| crystal | case | theory | remark | quadrupole coupling C_Q of ¹⁷O [MHz] |
|---|---|---|---|---|
| amorphous In-Ga-Zn-O (In:Ga:Zn = 5:1:6) | O atom (bonded to 4 Zn; 3.90 Å from the defect) at an O vacancy (charge 0; the missing O was bonded to 1 In, 1 Ga and 2 Zn; nearest metals Ga at 1.5 Å, In at 2.0 Å, Zn at 2.1 Å, Zn at 2.8 Å and Zn at 2.9 Å) | LAK on r2SCAN geometries | such values missed their lab check; a learned potential made the glass | 1.94 |